Formula  Space group  Functional  Result
CaAg2SnSe4  I222  r²SCAN+rVV10  stiffness coefficient c11 86.6 GPa; stiffness coefficient c12 22.8 GPa; stiffness coefficient c13 33.3 GPa; stiffness coefficient c22 58.5 GPa; stiffness coefficient c23 23.5 GPa; stiffness coefficient c33 32.2 GPa
Tl₂TeS₃  Pnma  r²SCAN+rVV10  stiffness coefficient c11 27.5 GPa; stiffness coefficient c12 20.6 GPa; stiffness coefficient c13 10.0 GPa; stiffness coefficient c22 47.0 GPa; stiffness coefficient c23 20.4 GPa; stiffness coefficient c33 50.0 GPa
In₁₅SnO₂₄  C2  r2SCAN  stiffness coefficient c46 -0.5 GPa
K3AlTe3  P21/c  r²SCAN+rVV10  stiffness coefficient c46 -3.8 GPa
K₆Be₄O(CO₃)₆  R3̄  r2SCAN  stiffness coefficient c11 48.1 GPa; stiffness coefficient c12 20.5 GPa; stiffness coefficient c13 25.6 GPa; stiffness coefficient c33 42.3 GPa; stiffness coefficient c44 11.6 GPa; stiffness coefficient c14 -3.1 GPa
Ba4Pd2Au  I-42d  r2SCAN  stiffness coefficient c11 48.8 GPa; stiffness coefficient c12 14.2 GPa; stiffness coefficient c13 15.1 GPa; stiffness coefficient c33 49.0 GPa; stiffness coefficient c44 7.7 GPa; stiffness coefficient c66 6.6 GPa
CaLa₂BiN  P4/mmm  r²SCAN+rVV10  stiffness coefficient c11 139 GPa; stiffness coefficient c12 38.7 GPa; stiffness coefficient c13 43.0 GPa; stiffness coefficient c33 113 GPa; stiffness coefficient c44 44.8 GPa; stiffness coefficient c66 25.6 GPa
VCrGaN  P-3m1  r2SCAN  stiffness coefficient c11 269 GPa; stiffness coefficient c12 61.9 GPa; stiffness coefficient c13 96.3 GPa; stiffness coefficient c33 303 GPa; stiffness coefficient c44 118 GPa; stiffness coefficient c14 -5.4 GPa
Sc₈PSe₃S₃  R3̄m  r2SCAN  stiffness coefficient c11 157 GPa; stiffness coefficient c12 47.3 GPa; stiffness coefficient c13 55.9 GPa; stiffness coefficient c33 143 GPa; stiffness coefficient c44 65.3 GPa; stiffness coefficient c14 -18.3 GPa
CrON  C2/m  r2SCAN  stiffness coefficient c46 -5.1 GPa
BaPd₄Si₂  P4₂/mnm  r2SCAN  stiffness coefficient c11 132 GPa; stiffness coefficient c12 95.7 GPa; stiffness coefficient c13 103 GPa; stiffness coefficient c33 166 GPa; stiffness coefficient c44 62.6 GPa; stiffness coefficient c66 48.3 GPa
CsAgPSe₃  P2₁/c  r²SCAN+rVV10  stiffness coefficient c46 2.6 GPa
PdSi₄P₄  P1  r2SCAN  stiffness coefficient c11 156 GPa; stiffness coefficient c12 56.5 GPa; stiffness coefficient c13 73.6 GPa; stiffness coefficient c22 211 GPa; stiffness coefficient c23 48.7 GPa; stiffness coefficient c33 158 GPa
Y₂ScAlC  P4/mmm  r2SCAN  stiffness coefficient c11 200 GPa; stiffness coefficient c12 25.6 GPa; stiffness coefficient c13 42.3 GPa; stiffness coefficient c33 188 GPa; stiffness coefficient c44 75.8 GPa; stiffness coefficient c66 62.1 GPa
K₃Ba₂UO₆  C2/m  r²SCAN+U  stiffness coefficient c11 127 GPa; stiffness coefficient c12 55.4 GPa; stiffness coefficient c13 26.3 GPa; stiffness coefficient c22 121 GPa; stiffness coefficient c23 19.5 GPa; stiffness coefficient c33 81.6 GPa
FeVO4  Cmcm  r²SCAN+U  stiffness coefficient c11 253 GPa; stiffness coefficient c12 85.7 GPa; stiffness coefficient c13 74.2 GPa; stiffness coefficient c22 136 GPa; stiffness coefficient c23 47.4 GPa; stiffness coefficient c33 155 GPa
BaMgSn₃  I4̄m2  r2SCAN  stiffness coefficient c11 42.7 GPa; stiffness coefficient c12 35.0 GPa; stiffness coefficient c13 35.4 GPa; stiffness coefficient c33 52.1 GPa; stiffness coefficient c44 4.2 GPa; stiffness coefficient c66 11.7 GPa
Co₄MnS₈  C2/m  r2SCAN  stiffness coefficient c11 65.7 GPa; stiffness coefficient c12 43.1 GPa; stiffness coefficient c13 36.9 GPa; stiffness coefficient c22 191 GPa; stiffness coefficient c23 66.6 GPa; stiffness coefficient c33 194 GPa
DyGaO3  Pnma  r2SCAN  stiffness coefficient c44 101 GPa; stiffness coefficient c55 84.2 GPa; stiffness coefficient c66 133 GPa
Na₁₄Cd₂O₉  P3̄  r2SCAN  stiffness coefficient c11 97.4 GPa; stiffness coefficient c12 33.8 GPa; stiffness coefficient c13 38.3 GPa; stiffness coefficient c33 87.4 GPa; stiffness coefficient c44 30.9 GPa; stiffness coefficient c14 -0.2 GPa
Y₂Zn₃Ga₂  C2/m  r2SCAN  stiffness coefficient c11 159 GPa; stiffness coefficient c12 50.9 GPa; stiffness coefficient c13 32.8 GPa; stiffness coefficient c22 161 GPa; stiffness coefficient c23 44.7 GPa; stiffness coefficient c33 156 GPa
CuGa₂(SeO₃)₄  P2₁/c  r²SCAN+rVV10  stiffness coefficient c46 -1.3 GPa
AgCoF₃  C2/m  r²SCAN+U  stiffness coefficient c46 4.0 GPa
triclinic WO₃  P1̄  r2SCAN  stiffness coefficient c11 135 GPa; stiffness coefficient c12 30.8 GPa; stiffness coefficient c13 18.2 GPa; stiffness coefficient c22 76.5 GPa; stiffness coefficient c23 30.5 GPa; stiffness coefficient c33 94.1 GPa